Computed values

Formula & System & Functional & Remark & Result \\
\hline
phosphosilicate glass (PSG) with P:Si = 1:8 (Si$_{32}$P$_4$O$_{74}$ model) & one Kr atom, min.-energy site, 1 cell, d(center–nearest atom) = 3.29 Å in pristine glass, min. contact d(Kr···O) = 3.32 Å & PBE0-D3(BJ) on r2SCAN+rVV10 geometries & not checked against measurements; the glass is a bond-switching model & ΔE$_{sol}$ (free gas → dissolved state, negative if exothermic) -0.32 eV \\
additional iridium atom in the amorphous MoN matrix & largest interstitial voids as initial sites, relaxed, arithmetic mean over sites & RPBE on r2SCAN geometries & not checked against measurements; a learned potential made the glass & insertion energy relative to bulk Ir 1.31 eV \\
extra Na atom in amorphous sp²-bonded BN & q = +1, E$_F$ = E$_g$/2 above the VBM, average of the lowest-energy sites of all cells & r2SCAN+rVV10 on r2SCAN geometries & not checked against measurements; the glass is a bond-switching model; the glass settled further in some cells & insertion energy relative to bulk Na -1.53 eV; solution energy relative to an isolated Na atom -2.66 eV \\
additional aluminum atom in the amorphous Si$_4$O$_5$N$_2$ matrix & q = +2, E$_F$ = E$_g$/2 above the VBM, average of the lowest-energy sites of all cells & r2SCAN+rVV10 on r2SCAN geometries & not checked against measurements; a learned potential made the glass; charge or spin leaves the guest in some cells & insertion energy relative to bulk Al 2.02 eV; solution energy relative to an isolated Al atom -1.72 eV \\